NaSrP (space group P-62m), (0001)-plane biaxial strain: +1% / DFT-PBEsol / lowest zone-center optical phonon frequency (negative if imaginary) 90.32 cm⁻¹
TiSn3O8 (space group I-42m) / DFT-PBEsol / lowest zone-center optical phonon frequency (negative if imaginary) -104.9 cm⁻¹ / average high-frequency dielectric constant 5.720 / static refractive index n(0) averaged over directions 2.392 / birefringence (ne − no) -0.101
CuPt-ordered GaP0.5As0.5, in the Al2PAs lattice / SevenNet-l3i5 (machine-learned potential) / lowest zone-center optical phonon frequency (negative if imaginary) 73.40 cm⁻¹
BaTiO3 (space group Amm2) / DFT-PBEsol / lowest zone-center optical phonon frequency (negative if imaginary) -70.20 cm⁻¹ / average high-frequency dielectric constant 6.124 / static refractive index n(0) averaged over directions 2.475; vs observed: refractive index = 2.395 (orthorhombic, at 589 nm, least principal value); BaTiO3 (P4mm): electronic permittivity = 5.76 (square of refractive index)
Ga3LuO6 (space group R3) / SevenNet-l3i5 (machine-learned potential) / lowest zone-center optical phonon frequency (negative if imaginary) 125.6 cm⁻¹
KLuS2 (space group R-3m), at 1 GPa / DFT-r2SCAN / lowest zone-center optical phonon frequency (negative if imaginary) 114.8 cm⁻¹
Nb2CoAl (space group F-43m) / MACE-MPA-0 (machine-learned potential) / lowest zone-center optical phonon frequency (negative if imaginary) 148.4 cm⁻¹
Pt3NiGeSi3 (space group Pm) / MACE-MPA-0 (machine-learned potential) / lowest zone-center optical phonon frequency (negative if imaginary) 49.88 cm⁻¹
Mo2Ni (space group P-3m1) / DFT-PBEsol / lowest zone-center optical phonon frequency (negative if imaginary) 56.28 cm⁻¹
YHf2Zr (space group Pmm2), ε = +3.6% along [001], all other strain components zero / DFT-PBEsol / lowest zone-center optical phonon frequency (negative if imaginary) 66.29 cm⁻¹
Li6CdCl8 (space group Fm-3m) / PET-MAD-S 1.6 (machine-learned potential) / lowest zone-center optical phonon frequency (negative if imaginary) 83.10 cm⁻¹
Si2CN (space group R-3m) / PET-MAD-S 1.6 (machine-learned potential) / lowest zone-center optical phonon frequency (negative if imaginary) 117.0 cm⁻¹
ordered Sn0.125Si0.875 (space group P-43m), uniaxially strained by +1.5% along [110] / PET-OMat-S (machine-learned potential) / lowest zone-center optical phonon frequency (negative if imaginary) 98.72 cm⁻¹
delta-WN, biaxially strained by -1.5% in the (11-20) plane, cell otherwise fixed / CHGNet 0.3.0 (machine-learned potential) / lowest zone-center optical phonon frequency (negative if imaginary) 60.50 cm⁻¹
Zr2CrB2 (space group P4/mbm) / PET-OMat-S (machine-learned potential) (remark: not the ground state) / lowest zone-center optical phonon frequency (negative if imaginary) 110.7 cm⁻¹
SnGeO4 (space group Cmmm), +1.6% uniaxial strain along [100], other dimensions held / DFT-PBE / lowest zone-center optical phonon frequency (negative if imaginary) 128.5 cm⁻¹
Lu2Pt8GaSb (space group R3m) / SevenNet-0 (machine-learned potential) / lowest zone-center optical phonon frequency (negative if imaginary) -54.57 cm⁻¹
RuNiSi2 (space group P21) / DFT-r2SCAN / lowest zone-center optical phonon frequency (negative if imaginary) 143.8 cm⁻¹
AgCoO2 (space group R-3m), uniaxially strained by +1.5% along [0001] / DFT-PBEsol / lowest zone-center optical phonon frequency (negative if imaginary) 87.89 cm⁻¹
CuAu-ordered CuInTe2 (space group P-4m2) / DFT-PBE / lowest zone-center optical phonon frequency (negative if imaginary) 44.70 cm⁻¹
GaInAsBi (space group P3m1), in the GaInAsSb lattice / DFT (LDA) / lowest zone-center optical phonon frequency (negative if imaginary) 26.36 cm⁻¹
BiInN2 (space group P4/mmm) / DFT-PBEsol / lowest zone-center optical phonon frequency (negative if imaginary) 72.94 cm⁻¹
LiCuS (space group P63/mmc), biaxially strained by +3% in the (0001) plane, cell otherwise fixed / DFT-r2SCAN / lowest zone-center optical phonon frequency (negative if imaginary) 51.51 cm⁻¹
hexagonal diamond Si (space group P63/mmc), uniaxially strained by +2.4% along [0001] / DFT-PBEsol / lowest zone-center optical phonon frequency (negative if imaginary) 104.0 cm⁻¹